First-principles data

Within RPA@r2SCAN, the calcium magnesium zinc silicide CaMgZnSi₂ [I4̄m2, no. 119] is found to have an energy of formation of -0.27 eV per atom.

Ag2CuSiSTe3 [Cm] was studied in HSE06 (remark: doubtful: it includes the strain energy of another functional's geometry), where its energy of formation equals -0.20 eV per atom.

Within BLYP, CoPt4Ge3 [I4/mmm] (remark: doubtful: it includes the strain energy of another functional's geometry) is found to have an energy of formation of 0.06 eV per atom.

the Nb-Mo-Pt compound NbMoPt₆ [P4/mmm, no. 123] was studied in r2SCAN, where its energy of formation equals -0.38 eV per atom.